* vacuum-separated Hf0.5Zr0.5O2 (001) slab containing 6 cation planes and constructed from the non-centrosymmetric orthorhombic structure (space group Pca2_1), polar axis c, Hf and Zr in alternate planes, with 1 × (O replaced by N on the positive face and H⁺ added on the negative face) per 26 Å² cell: r²SCAN+rVV10 (remark: not checked against measurements; sensitive to the arrangement of H) E_vac(P+ face) − E_vac(P− face) 1.52 eV
* vacuum-separated HfO2 (001) slab containing 6 cation planes and constructed from the non-centrosymmetric orthorhombic structure (space group Pca2_1), NH-for-O substitution on both sides, 1 per side per 26 Å² cell, polar c-axis, sides named by the as-cut polarization direction: LDA on r²SCAN+rVV10 geometries (remark: not checked against measurements; the film left that phase as it relaxed, and what it became depends on the search; sensitive to the arrangement of H) E_vac(P+ face) − E_vac(P− face) 0.00 eV
* vacuum-separated ZrO2 (011) slab containing 8 cation planes and constructed from the non-centrosymmetric orthorhombic structure (space group Pca2_1), polar axis [001], NH occupying surface O sites at a coverage of 3 per 38 Å² on each face: HSE06 on r²SCAN+rVV10 geometries (remark: not checked against measurements; it may have no barrier to the lower form; sensitive to the arrangement of H; only metastable) E_vac(P+ face) − E_vac(P− face) -1.11 eV